Hf0.5Zr0.5O2 in the antipolar Pbca structure, dual-substituted on the cation sublattice with 6.25% Ca and 12.5% Ta, stress-free, one quasi-random Hf13Zr13Ta4Ca2O64 cell / r2SCAN+rVV10 / effective coordination number of Ca: 6.8 / mean bond length of Ca: 2.296 Å / effective coordination number of O: 3.3 / mean bond length of O: 2.126 Å
non-polar orthorhombic (Pbcn) HfO2 with Ca on 3.12% of the cation sites and W on 3.12% of the cation sites, stress-free, one quasi-random Hf30CaWO64 cell / r2SCAN+rVV10 / effective coordination number of Ca: 5.9 / mean bond length of Ca: 2.265 Å / effective coordination number of Hf: 5.8 / mean bond length of Hf: 2.078 Å / effective coordination number of W: 5.6 / mean bond length of W: 1.915 Å
Ca-doped antipolar orthorhombic Pbca Hf0.25Zr0.75O2 with 6.25% Ca on the cation sites and 3.12% charge-compensating O vacancies on the O sites, stress-free, one quasi-random Zr23Hf7Ca2O62 cell / r2SCAN+rVV10 / effective coordination number of Ca: 5.8 / mean bond length of Ca: 2.314 Å / effective coordination number of Zr: 6.6 / mean bond length of Zr: 2.141 Å / effective coordination number of Hf: 6.7 / mean bond length of Hf: 2.128 Å